First-principles data

| Compound | Space group | Case | Functional | Remark | Result |
|---|---|---|---|---|---|
| tetragonal AcSF | P4/nmm | Fe replacing Ac (Fe_Ac) | r2SCAN with HSE06 band edges | - | emission width at 300 K (electron capture at charge 0) 0.54 eV |
| MgTe1−xSex (x = 0.244) | F-43m | random substitutional alloy | r2SCAN+rVV10 | - | formation energy -1.1 eV/atom |
| tetragonal MgCdTe2(001) surface | P-4m2 | a half layer of Cd termination above Te, from the bulk band edges | r2SCAN+rVV10 | - | electron affinity 3.7 eV |
| wurtzite AlN | P63mc | C on N's site next to Zn on Al's site | HSE06 | C_N–Zn_Al(+4) can rearrange into a lower defect; C_N–Zn_Al(+4) may not be converged; shallow levels aren't counted | highest stable charge 4 e |
| triclinic Ru3Al2Si3 | P-1 | hole self-trapping | r²SCAN | no self-trapped carrier was found | trapping energy 0.00 eV |
| β-gallium(III) oxide | - | Li replacing Ga paired with S replacing O (Li_Ga–S_O) | PBE0 | - | binding energy (positive if they attract) (Li_Ga(0) + S_O(+2) → Li_Ga–S_O(+2)) 4.23 eV; binding energy (positive if they attract) (Li_Ga(-2) + S_O(+2) → Li_Ga–S_O(0)) 2.29 eV; binding energy (positive if they attract) (Li_Ga(-2) + S_O(0) → Li_Ga–S_O(-2)) 0.31 eV |
| PtSnS | Pca21 | (010) surface, ending in S over Pt | r²SCAN | - | filled surface states above valence top 0.14 eV; tensile surface stress averaged over directions 0.3 N/m |
| NbBe2 | Fd-3m | (110) surface, ending in NbBe over Be | r²SCAN | - | work function 4.2 eV |
| steedeite (NaMn2H2Si3BO11) | - | (001) surface, H (out of NaH) termination above O, B, O, HO, O, O, Na (out of NaH), Si, Si and O, from the bulk band edges | HSE06 | - | ionization potential 7.2 eV |
| rhombohedral La3ZnN(0001) surface | R-3c | a half layer of N termination above La3Zn | r2SCAN+rVV10 | - | surface energy 1.1 J/m2 |
| Y4Zr3O12 | P-1 | Zr on Y's site, site 2i at 0.39 0.7 0.87, in the growth that favours it most | r2SCAN with HSE06 band edges | further charges may be stable | formation energy with Fermi level at valence band top (charge +1) -4.23 eV; formation energy with Fermi level at valence band top (charge 0) 0.79 eV; formation energy with Fermi level at valence band top (charge -1) 6.04 eV; formation energy with Fermi level at valence band top (charge -2) 11.29 eV; formation energy with Fermi level at valence band top (charge -3) 16.61 eV |
| arsenopyrite-type rhodium diantimonide(001) surface | - | Sb termination above Sb and Rh | r²SCAN | - | work function 4.6 eV |
| monoclinic LaInGeS4 | P21 | Fe replacing Ge (Fe_Ge) | r2SCAN+rVV10 with HSE06 band edges | - | zero phonon line (hole capture at charge -2) 1.55 eV; relaxation energy (hole capture at charge -2) 0.43 eV; mean phonon energy (hole capture at charge -2) 26 meV; lower bound on the Huang Rhys factor (hole capture at charge -2) 16.8; classical barrier to nonradiative capture (hole capture at charge -2) 0.73 eV; emission peak if radiative (hole capture at charge -2) 1.12 eV |
| cubic hafnium(IV) nitride | - | Hf self-interstitial (Hf_i), Δμ from equilibrium with the host's decomposition products | r2SCAN with HSE06 band edges | further charges may be stable | formation energy with Fermi level at valence band top (charge -2) 19.94 eV |
| orthorhombic BaNiO2 | Cmcm | Pr replacing Ba (Pr_Ba) | HSE06 | 4f levels left out | transition level above valence band (+1/0) 2.09 eV; transition level below conduction band (+1/0) 0.59 eV |
| Ge5TeSe4 | C2/m | (510) surface, ending in Ge5TeSe4 over Ge5TeSe4 | r²SCAN | - | outer atoms move out from slab middle (Se) -0.04 Å; outer atoms move out from slab middle (Te) 0.23 Å |
| Ru4Al3B2 | P4/mmm | dilute Bi solute | r²SCAN | it replaces Al; with a chemical potential of -1.45 eV for the replaced atom | heat of solution from its element 2.51 eV |
| hexagonal nickel carbodiimide(10-10) surface | P63/mmc | CN2 termination above 2 Ni, from the bulk band edges | r²SCAN | - | electron affinity 4.2 eV |
| tetragonal SrCu2SiS4(100) surface | I-42m | 2 S termination above SrCu2Si | r²SCAN | - | outer atoms move out from slab middle (S) 0.07 Å |
| ZrS1.872O0.128 | P-3m1 | random alloy | r2SCAN+rVV10 | - | mean nearest neighbour distances (Zr–S) 2.57 Å; mean nearest neighbour distances (Zr–O) 2.12 Å |
| monoclinic Li2CeMnCl8 | P2/m | - | r2SCAN+U+rVV10 | - | magnetisation 0.20 T |
| tetragonal lithium hexafluorostannate(101) surface | P42/mnm | F termination above Li | r²SCAN | - | outer atoms move out from slab middle (F) -0.01 Å |
| wurtzite GaN | P63mc | As on N's site next to Ca on Ga's site | HSE06 | As_N–Ca_Ga(+4) can rearrange into a lower defect; As_N–Ca_Ga(+4) may not be converged; As_N–Ca_Ga can rearrange into a lower defect; the host may rearrange around As_N–Ca_Ga(+4) | net spin moment (charge +4) 1 μB |
| orthorhombic rubidium tetracyanoplatinate(II) | Imma | self-trapped electron polaron | r²SCAN | no self-trapped carrier was found | trapping energy 0.00 eV |